Simulation summary

Compound; Space group; Case; Theory; Remark; Result
the Σ37 (610)[001] symmetric tilt grain boundary in diamond-cubic Ge; -; -; DFT (PBEsol); "not checked against measurements; may depend on the cell's size"; EGB 0.509 J/m2
a-InGaZnO4 cooled at a rate of 3 × 10¹² K/s; -; "In atom (bonded to 5 O; to 6 O without the defect; 2.51 Å from the defect) at an O vacancy (charge +2; the missing O was bonded to 1 In, 1 Ga and 2 Zn; nearest metals Zn at 2.2 Å, In at 2.5 Å, Ga at 2.7 Å, Zn at 3.0 Å and In at 3.5 Å)"; DFT (r2SCAN); "not checked against measurements; a learned potential made the glass; includes a lasting rearrangement of the glass; without the cell's charged background, about 0.2 eV higher per unit of positive charge; with the core hole its sign may differ"; "initial-state chemical shift of the In 1s binding energy from its mean in the defect-free film 0.52 eV; initial-state ΔBE(In 1s) vs. the same atom without the defect -0.02 eV"
gas-phase dissociative electron attachment e⁻ + SiH3(OiPr) → SiH3⁻ + OiPr; -; -; PBE0-D3(BJ)//ωB97X-D3(BJ); not checked against measurements; thermochemical reaction threshold ΔE(0 K) 3.16 eV
H2O/Mo3Si(110) (Si-terminated); -; -; rev-vdW-DF2; -; "shortest O-Mo distance (adsorbate O, surface Mo) 2.34 Å; O–H bond length in the adsorbate 0.98 Å"
Ru in place of one Si atom in the top plane of the Co/Si-terminated CoSi2(110) surface; -; -; r2SCAN+rVV10 on rescaled rev-vdW-DF2 geometries; "the same calculation in rev-vdW-DF2 missed its lab check on pure metals; metastable, as a structure with a displaced host atom lies lower"; "reaction energy ΔE for host + Ru(s) → Ru-substituted host + Si(s) 1.41 eV; energy of the impurity at this site relative to the same kind of site 3.8 Å deep (negative means more stable here) 0.49 eV"
amorphous SiO2 with 4.1 OH per nm²; -; "reaction O-H* + Hf(NEtMe)4 → O-Hf(NEtMe)3* + HNEtMe (Hf(NEtMe)4 = tetrakis(ethylmethylamido)hafnium) at a full inhibitor layer of trimethoxy(propyl)silane (bound by Si(nPr)(OMe)3 + H* → SiC5H13O2* + CH4O; 2.8 per nm²), less one molecule per cell,, 1.45 nm² cell"; ωB97M-V//r2SCAN+rVV10; "not checked against measurements; crowded by its periodic images; from a constrained structure, not a true saddle; one patch of a glass that a learned potential made; the slab has a lower form"; barrier height measured from the adsorbed state 0.20 eV
beta-Si3N4; -; vanadium incorporated on the Si sublattice, M_tot = 1 μ_B at q = 0, M_tot = 2 μ_B at q = -1; HISS; -; "ΔQ (0/-1) 1.03 amu^½ Å; maximum ionic displacement between the 0 and -1 charge states 0.11 Å"
shorted PbTiO3-based FeCAP (P4mm phase, (001) orientation) with V(001) electrodes; -; 16 cation planes thick, ending in TiO2 below and PbO above, bcc V strained to fit the film, abrupt single-domain model; PBEsol on r2SCAN+rVV10 geometries; "not checked against measurements; the electrode is strained by up to 7.9%; carriers spilled into the film in r2SCAN+rVV10, so barriers and fields reflect a pinned band edge, not the interface; sensitive to the k-mesh"; ΔΦBn (mean of top and bottom interfaces, up minus down polarization) 0.14 eV
dissociation of adsorbed SiFN(CH3)2 into adsorbed N(CH3)2 and SiF on Si-terminated C49 TiSi2(021) (lattice parameters a < c < b); -; -; harmonic transition-state theory on r2SCAN+rVV10//rev-vdW-DF2; the same calculation in rev-vdW-DF2 missed its lab check on barriers; "lg(k_fwd/s⁻¹) at 200 °C 10.6; lg(k_fwd/s⁻¹) at 300 °C 11.1; lg(k_fwd/s⁻¹) at 400 °C 11.5; log10(k_rev/s⁻¹) at 300 °C, per site at unit coverages 7.3"
dimerized Si(100) (2×1) fully covered by OH/H pairs, one per dimer, with the OH groups in line along one side of the row; -; "O atom (in C2H4O; bonded to C, and to Si of the surface) of reacted MeCHO (inserted into a surface Si-Si bond), 0.85 nm⁻² coverage"; HSE06 ΔSCF on r2SCAN+rVV10 geometries; "not checked against measurements; other products may be lower"; core-level O 1s binding-energy shift (relative to O bonded to C in gaseous MeCHO) -2.38 eV
gas-phase reaction ZrCp(NMe2)3 + H2O → Zr(NMe2)3(OH) + CpH; -; -; ωB97M-V//PBE0-D3(BJ); "not checked against measurements; the barrier from the reactants' complex may be much higher"; "enthalpy of activation at 298 K (one step, relative to separated reactants) 77.9 kJ/mol; Gibbs free energy of activation at 298 K and 1 bar (one step, relative to separated reactants) 123 kJ/mol; Gibbs free energy of activation at 500 K and 1 bar (one step, relative to separated reactants) 154 kJ/mol; Gibbs free energy of activation at 700 K and 1 bar (one step, relative to separated reactants) 185 kJ/mol"
bare, unpassivated (110) GaAs; -; "surface As atom (bonded to 3 Ga, and to Zn of the adsorbate; 0.2 Å below the adsorbate-free surface's top heavy atom) beside reacted ZnEt2 (split into C2H5Zn (on As) and C2H5 (on Ga)), 0.74 nm⁻² coverage"; r2SCAN ΔSCF on r2SCAN+rVV10 geometries; "its lab check passed, but had no case like this; its calibration, in a metal, may not carry over; other products may be lower"; As 3d5/2 BE (vs. E_vac of the adsorbate-free surface, one-point calibration to experiment) 45.78 eV
CH3OH* + F* → CH3O* + HF* on Mo(110); -; -; harmonic transition-state theory on RPBE//rev-vdW-DF2; -; log10(k_rev/s⁻¹) at 300 °C, per site at unit coverages 9.5
solid Co(C14H24N2)(C5H5) (C14H24N2 has SMILES C(C=NC1CCCCC1)=NC1CCCCC1); -; molecular crystal in the P-1 structure, primitive cell of 2 formula units; rev-vdW-DF2; this method missed its lab check on differences between like compounds; zero-point energy change on sublimation -2.5 kJ/mol
zircon-type HfSiO4; -; Hf-site vacancy (V_Hf), M_tot = 0 μ_B at q = -2, M_tot = 1 μ_B at q = -3; HISS; "one charge is never the lowest (negative U); this method missed its lab check"; "E(-2/-3) - E_VBM 2.85 eV; E_CBM - E(-2/-3) 5.36 eV"
elementary step *AlH(N(CH3)3) → *AlH + *N(CH3)3 on the (111) surface of iridium; -; -; optB88-vdW//rev-vdW-DF2; "the same calculation in rev-vdW-DF2 missed its lab check; a bond is so stretched that an adsorbate may be little more than its pieces; the barrier may be far too high, as the path may not begin at the reactant's lowest pose"; activation energy from the adsorbed reactant 1.28 eV
(Y, Ta) co-doped monoclinic Hf0.5Zr0.5O2 (P21/c) with 3.12% Y and 3.12% Ta on the cation sites; -; relaxed lattice parameters and positions (zero stress), one Hf15Zr15YTaO64 SQS, no configurational averaging; DFT (r2SCAN); not checked against measurements; energy relative to the polar o-phase (Pca2_1) -52.1 meV per formula unit
the gas-phase dissociative electron attachment e⁻ + SiCl3(OiPr) → SiCl2(OiPr) + Cl⁻; -; -; PBE0-D3(BJ)//ωB97X-D3(BJ); not checked against measurements; thermochemical reaction threshold ΔE(0 K) 1.18 eV
amorphous indium zinc oxide with an atomic In:Zn ratio of 2:1; -; "In atom (bonded to 6 O; 2.95 Å from the defect) at interstitial H (charge -1; as a hydroxyl; nearest metals In at 2.5 Å, Zn at 2.6 Å, In at 2.7 Å, In at 2.9 Å and In at 2.9 Å)"; DFT (r2SCAN); "not checked against measurements; a learned potential made the glass; it may ionize in a larger cell; metals trap two of the electrons, and in HSE06 such forms are almost never as stable as charge +1; includes a lasting rearrangement of the glass; without the cell's charged background, about 0.2 eV higher per unit of positive charge; with the core hole its sign may differ"; "initial-state chemical shift of the In 1s binding energy from its mean in the defect-free film 0.32 eV; initial-state ΔBE(In 1s) vs. the same atom without the defect -0.13 eV"
otherwise H-terminated Ge(001)-(2×1); -; "reaction PH3(g) → PH2* + H* (dissociative adsorption; PH2 goes to the Ge atom and H to the Sn atom) at the two atoms of one dimer (bare Ge and bare Sn), 2.56 nm² slab cell"; r2SCAN+rVV10; -; "transition-state interatomic distance of the P–Ge bond made in the reaction 2.35 Å; transition-state interatomic distance of the H–Sn bond made in the reaction 2.10 Å; TS bond length of the P–H bond that is cleaved 1.68 Å; lower bound on the imaginary mode frequency at the first-order saddle point 819 1/cm"
AlH2Cp adsorbed on Al/Ir-terminated IrAl(110); -; -; detailed balance with unit sticking on rev-vdW-DF2; "this method missed its lab check on binding energies; a bond is so stretched that an adsorbate may be little more than its pieces"; "log10 of the desorption rate constant in s⁻¹ at 200 °C -23.1; log10 of the desorption rate constant in s⁻¹ at 300 °C -15.7; log10 of the desorption rate constant in s⁻¹ at 400 °C -10.5"
non-crystalline Ga2O3; -; O atom (bonded to 3 Ga at 1.85 to 1.98 Å) (the lower in coupling of 2 such), defect-free quenched configuration #3; DFT (r2SCAN); "such values missed their lab check; a learned potential made the glass"; "¹⁷O quadrupolar coupling constant C_Q -3.49 MHz; quadrupolar asymmetry parameter ηQ 0.74"
I_Ta in the outermost atomic layer of Ta(110); -; I shifts off the site during geometry optimization; BEEF-vdW on rescaled rev-vdW-DF2 geometries; the same calculation in rev-vdW-DF2 missed its lab check on pure metals; "E_f(I_Ta) vs. HI(g) − 0.5 H2(g) and solid Ta -1.50 eV; energy of the impurity at this site relative to the same kind of site 4.6 Å deep (negative means more stable here) -3.58 eV"
a-In-Ga-Zn-O (In:Ga:Zn = 5:1:3) containing an O_i defect; -; at a site where it rests at charge 0 as a peroxide ion, with O bonded to Zn at 2.02 Å, Zn at 2.03 Å, In at 2.40 Å, and O bonded to In at 2.13 Å, In at 2.14 Å; hybrid DFT (HSE06); "a learned potential made the glass; not checked against measurements, and a related check on crystals missed; a single hole may be bound too weakly; one site in one model; includes a lasting rearrangement of the glass"; effective correlation energy U_eff -0.82 eV
bare (111)-oriented copper surface; -; "N atom (in N2; bonded to N, and to Cu of the surface) of reacted N2O (split into N2 (on Cu) and O (on Cu)), 1.14 nm⁻² coverage"; RPBE ΔSCF on r2SCAN+rVV10 geometries; other products may be lower; binding energy Eb of the nitrogen 1s level with respect to the Fermi energy after calibration to one experimental line 400.42 eV
polar orthorhombic (Pca21) Hf0.5Zr0.5O2 with Al on 6.25% of the cation sites and compensating vacancies on 1.56% of the O sites; -; -1% biaxially strained (001) film, disorder represented by a single Hf15Zr15Al2O63 SQS, concerted polarization flip, polar and spacer layers exchanging roles; DFT (PBEsol); not checked against measurements; "ΔEsw (switching barrier) 38.8 meV per formula unit; energy difference between the reversed and initial states at fixed dopant positions 26.0 meV per formula unit; half the switched polarization along c 46.2 μC/cm²"
reaction AlH3(N(CH3)3)* → AlH3* + N(CH3)3* on Al/Ni-terminated NiAl(110) precovered with 8.5 CO per nm²; -; simulation cell of 0.94 nm² in the surface plane; rev-vdW-DF2; "this method missed its lab check on clean surfaces' barriers; only an estimate, as no saddle converged"; "activation energy from the adsorbed reactant 1.28 eV; saddle-point energy with respect to the gaseous reactant 0.45 eV"
aqueous-phase Si–O bond scission in the SiO2 cluster model Si(OSiH3)(OH)2-OSiH3 by HF in the presence of HCl; -; with 3 extra water molecules treated explicitly, 1 mol L⁻¹ preassembled etchant, via an associative pathway; r2SCAN-D4/SMD//B3LYP-D4; "this method missed its lab check; the change with temperature is unreliable"; log₁₀(k_TST/s⁻¹) per bond (80 °C, [preassociated etchant] = 1 M) 2.7
gas-phase dissociation Al(CH2Ph)Cl2 → AlCl2 + CH2Ph; -; -; ωB97M-V//ωB97X-D3(BJ); not checked against measurements; BDE at 0 K 3.10 eV
monoclinic ZrO2; P21/c; Ga on Zr's site next to a vacancy of O, charge +1, on the O site with 3 Zr at 2.05 to 2.16 Å, atom: Zr with 6 O at 2.04 to 2.24 Å, 2.2 Å from the defect; PBEsol ΔSCF on r2SCAN geometries; such values missed their lab check, which had only other elements; EB(Zr 3d) − EB(Zr 3d, perfect crystal) 0.35 eV
SiClI3(ads) → SiClI2(ads) + I(ads) on hexagonal MoSi2(10-11) (Si termination); -; -; rev-vdW-DF2; the saddle has no imaginary mode on a rigid slab; "Si–I distance in the transition state, breaking bond 2.60 Å; net adsorbate charge at the transition state from Bader analysis -0.13 e; ZPE correction to the forward barrier -0.01 eV"
the aqueous oxidation of the Ge-Si bond of GeH(SiH3)(OH)-SiH3 (a cluster model of SiGe) by H2O2; -; 3 further explicit waters, etchant at 1 mol/L, multistep oxidation; ωB97M-V/C-PCM//B3LYP-D4; this method missed its lab check; product-complex free energy at 25 °C, referenced to the free reactants -431.0 kJ/mol